{"formula": "O₄SeTe", "sg": "Pmc2₁, no. 26", "xc": "HSE06+D3", "onset of strong absorption (10 per μm) [eV]": 5.226, "reflectance at 589 nm [%]": 11.14, "refractive index at 589 nm": 2.002, "extinction coefficient at 589 nm": 0.000, "refractive index at 193 nm": 2.299, "extinction coefficient at 193 nm": 1.160}